First-principles data

r2SCAN+rVV10 gives trigonal MoNbZrS5 [No. 143] a formation energy of -1.33 eV atom⁻¹. DFT-HSE06 predicts that cubic Sr2Si has a calculated minimum direct band gap of 0.77 eV and a calculated fundamental gap including spin–orbit effects of 0.74 eV. DFT-HSE06 gives orthorhombic BeZn2Se3 [No. 36] a calculated bandgap energy of 3.26 eV. r2SCAN+rVV10 predicts that orthorhombic RuO7N2 [No. 63] has a formation energy of -0.46 eV atom⁻¹. DFT-r2SCAN gives orthorhombic AgFe2Ge [No. 31] a total magnetic moment per atom of 1.38 μB per atom. DFT-r2SCAN predicts that GeIrO4 [R-3m] has a volume per atom of 11.7 Å3/atom. r2SCAN+U gives monoclinic Co2LaF7 [No. 4] a formation energy of -3.20 eV atom⁻¹. r2SCAN+rVV10 gives tetragonal BaB2C2 [No. 140] a formation energy of -0.32 eV atom⁻¹. DFT-r2SCAN gives tetragonal AgPd9Ni2Te2 [No. 123] a bulk modulus K of 141 GPa. DFT-r2SCAN gives orthorhombic NbOF [No. 47] a volume per atom of 18.1 Å3/atom. DFT-r2SCAN gives the (010) surface of MgZnTe2 [Pna21] a surface energy of 0.30 J m⁻². DFT-r2SCAN predicts that monoclinic Nb5Sr4O15 [No. 12] has a shear modulus μ of 102 GPa and an E-modulus of 261 GPa. PET-MAD, harmonic, on a structure that the potential relaxed and DFT didn't predicts that HfTi2N4 [C2/m] has a lowest zone-center optical phonon frequency (MLIP, imaginary shown as negative) of 167 1/cm, a maximum phonon frequency at Γ from a machine-learned interatomic potential (no NAC) of 812 1/cm, a lowest cell-doubling zone-boundary phonon frequency (MLIP, imaginary modes shown as negative) of 67 1/cm, a most negative phonon frequency (MLIP, 0 if no imaginary modes) of 0 1/cm, an upper limit of the phonon spectrum predicted by an ML potential of 881 1/cm and an average phonon frequency from a machine-learning interatomic potential of 421 1/cm. DFT-r2SCAN gives monoclinic K4BN2Cl [No. 11] a volume per atom of 24.2 Å3/atom. r2SCAN+U gives hexagonal NiO [No. 194] a maximum altermagnetic splitting ΔE_max of 0.52 eV, an average altermagnetic spin splitting of 0.111 eV and an energy gain of the most stable altermagnetic configuration over the lowest non-altermagnetic one of 34.2 meV per magnetic atom. r2SCAN+rVV10 gives the (100) surface of orthorhombic Li7SbS2 [No. 44] a surface energy of 0.68 J m⁻². DFT-PBEsol gives tetragonal CoCaN [No. 131] a bulk modulus K of 117 GPa. a test of r2SCAN+U's magnetic order (no splitting calculated) gives tetragonal W3CuY4Ba8O24 [No. 139] (remark: not an altermagnet) a mean altermagnetic spin-splitting energy calculated with the HSE06 hybrid functional of 0.000 eV. r2SCAN+U predicts that triclinic V2NbO6 [No. 2] (remark: the magnetic order is undecided) has a largest atomic magnetic moment of 1.44 μ_B, a magnetic polarization J of 0.31 T and a ferromagnetic stabilization energy relative to the lowest competing magnetic order of 0.0 meV per magnetic atom. DFT-r2SCAN gives the (130) surface of orthorhombic Cr2VC [No. 63] (treated as non-magnetic) an E_vac − EF of 4.67 eV. r2SCAN+U+rVV10 predicts that tetragonal Sn2CrO6 [No. 113] has a volume per atom of 11.2 Å3/atom. DFT-HSE06 predicts that orthorhombic IrSrO4 [No. 60] has a calculated minimum direct band gap of 2.10 eV. r2SCAN+U gives monoclinic VNb2O5 [No. 14] a calculated bandgap energy of 0.00 eV. r2SCAN+rVV10 predicts that monoclinic CdAg2Cs2As2 [No. 12] has a volume per atom of 38.4 Å3/atom.